First-principles data

With r2SCAN+rVV10, we obtain for a surface Cu atom (bonded to 8 Cu, and to Cl of the adsorbate; level with the adsorbate-free surface's top heavy atom; one of 6 alike) beside the adsorbed product of the step WCl5 → WCl4* + Cl* on bare Cu(100) (coverage 0.99 per nm²) (remark: may be in another magnetic state; the product may have lower forms) a shortest Cu–Cu bond length of 2.46 Å, a d_max(Cu–Cu) of 2.58 Å and a Cu–Cl bond length to the adsorbate of 2.45 Å.